DFT results

optB88-vdW//r²SCAN+rVV10 predicts that the reaction MoF5* + H2 → MoHF4* + HF on MoF₆-reacted AlN(0001) (N-H* → N-MoF₅*, HF byproduct) with an initial termination of NH₂ on 3/4 and NH₃ on 1/4 of the top Al sites (1.00 nm² supercell) (remark: not checked against measurements; the polar slab has an unscreened field; the precursor's own reaction is doubtful; the reference surface relaxed to a lower form) has a net reaction energy with reactants and products at infinite separation of 1.11 eV.
PBE0-D3(BJ) predicts that gaseous AlH2Cl has a dipole moment (magnitude) of 1.29 D, a HOMO energy of -8.59 eV, a calculated energy gap between the HOMO and LUMO of 6.91 eV, a zero-point vibrational energy (ZPVE) of 37.8 kJ mol⁻¹ and an absolute entropy at 298 K and standard pressure of 253 J/(mol K).